First-principles data

Si0.5Ge0.5(100)-(2×1), with one H on each dimer atom, F atom (in F2Si; bonded to Si; one of 2 alike) of reacted SiF2 (inserted into a surface Ge-Si bond), coverage 0.82 per nm²
functional: HSE06 ΔSCF on r²SCAN+rVV10 geometries
remark: not checked against measurements; one random arrangement of the alloy; other products may be lower
F 1s binding energy shift relative to F bonded to Si in gas-phase SiF2: -2.45 eV